Task: estimate the rev-vdW-DF2//r²SCAN+rVV10 result for the etch step (*Ge)SiCl3 + HCl(g) → *GeH + SiCl4(g) (HCl breaking the last Si-Ge back bond; once the site has reacted with 2 Cl2; Ge in place of two of the site's Si neighbours) on Si(100)-(2×1), with one Cl on each dimer atom (1.18 nm² cell) (remark: not checked against measurements; includes the strain of a crowded layer).
Answer: reactant adsorption energy before reaction (negative means binding) -0.20 eV